First-principles data

We ran HSE06-D3(BJ)//r2SCAN+rVV10 on the etch step (*O)SiF3 + HF(g) + NH3(g) → *OH + NH3(g) + SiF4(g) (HF breaking the last Si-O back bond, with NH3 as the proton's relay; once the site has reacted with 2 HF) on α-cristobalite SiO2(101) with 4.9 F per nm² (1.63 nm² cell) and found that its theoretical gap of the thin slab with its surface states (before the step) is 8.10 eV, its highest occupied level of the slab (before the step, relative to vacuum) is -10.12 eV, its lowest unoccupied level of the slab (before the step, relative to vacuum) is -2.02 eV, its theoretical gap of the thin slab with its surface states (after the step, with any gaseous product gone) is 8.15 eV, its highest occupied level of the slab (after the step, with any gaseous product gone, relative to vacuum) is -10.15 eV and its lowest unoccupied level of the slab (after the step, with any gaseous product gone, relative to vacuum) is -1.99 eV. When the etch step (*Si)(*SiH)2SiH + CF3(g) → (*Si)(*SiH)2Si• + CHF3(g) (CF3• taking H) on Si(110), with one H on each top Si atom (1.25 nm² cell) is calculated with HSE06-D3(BJ)//r2SCAN+rVV10 (remark: its k-points omit Γ, so the gap may be too wide), the theoretical gap of the thin slab with its surface states (before the step) is 2.51 eV, the highest occupied level of the slab (before the step, relative to vacuum) is -5.54 eV, the lowest unoccupied level of the slab (before the step, relative to vacuum) is -3.03 eV, the theoretical gap of the thin slab with its surface states (at the transition state) is 2.27 eV, the theoretical gap of the thin slab with its surface states (after the step, with any gaseous product gone) is 1.57 eV and the highest occupied level of the slab (after the step, with any gaseous product gone, relative to vacuum) is -5.28 eV.